Computed values

Cs2MnSnTe4 (Fddd), +2.4% uniaxial strain along [010] by PBE → mean electron effective mass 0.35 electron masses
SnSi$_{5}$Ge$_{6}$ (C2), uniaxial strain ∥ [010]: +1% by PBEsol → mean electron effective mass 0.26 electron masses
RbP$_{2}$BiSe$_{6}$ (P2$_{1}$) by PBE+D4 (remark: doubtful) → mean electron effective mass 1.00 electron masses
PbCO3 (Pnma) by PBE → mean electron effective mass 0.85 electron masses
Hf$_{2}$TiGeO$_{8}$ (P2) by GLLB-SC (remark: doubtful) → mean electron effective mass 1.71 electron masses
YGaAlN$_{3}$ (yttrium gallium aluminum nitride) (P2$_{1}$), uniaxial strain ∥ [010]: +2.4% by PBE → mean electron effective mass 0.90 electron masses
BaSrTi$_{2}$O$_{6}$ (barium strontium titanium oxide) (P4/mmm), uniaxial strain ∥ [001]: -1% by r2SCAN+D3(BJ) → mean electron effective mass 0.61 electron masses
Te$_{2}$V$_{2}$O$_{9}$ (Fdd2), ε$_{biax}$ = -1% in the (001) plane by PBE → mean electron effective mass 8.49 electron masses
B5P3N2 (R3m) by r²SCAN → mean electron effective mass 0.43 electron masses
Ge3Si3N8 (C2) by PBE+D3(BJ) → mean electron effective mass 0.39 electron masses
ordered Sr$_{0.5}$Ca$_{0.5}$Te (R-3m) by LDA → mean electron effective mass 0.32 electron masses
marcasite RuP$_{2}$, uniaxial strain ∥ [100]: +1% by LDA → mean electron effective mass 0.63 electron masses
SiGe5N8 (Pm), -1.5% uniaxial strain along [010], other dimensions held by PBEsol → mean electron effective mass 0.30 electron masses
SnCO$_{4}$ (P321) by PBEsol → mean electron effective mass 0.28 electron masses
cubic perovskite YAlO$_{3}$ by PBE → mean electron effective mass 0.47 electron masses
Sc$_{5}$In$_{2}$N$_{7}$ (scandium indium nitride) (R-3m) by LDA (remark: doubtful: the gap is so narrow that the bands may be inverted) → mean electron effective mass 0.32 electron masses